DFT results

harmonic transition-state theory on optB88-vdW//rev-vdW-DF2 predicts that the reaction AlCpI2* → AlCpI* + I* on Al/Rh-terminated RhAl(110) (remark: the same calculation in rev-vdW-DF2 missed its lab check on barriers; the barrier may be far too high, as the path may not begin at the reactant's lowest pose; no saddle, as the path falls straight to the products; further bonds break past the saddle) has a log10 of the rate constant of the forward reaction in s⁻¹ at 200 °C of 10.8, a log10 of the rate constant of the forward reaction in s⁻¹ at 300 °C of 11.5, a log10 of the rate constant of the forward reaction in s⁻¹ at 400 °C of 11.9, a log10(k_rev/s⁻¹) at 300 °C, per site at unit coverages of 7.0 and a log10 of the reactive sticking probability at 300 °C of 0.0.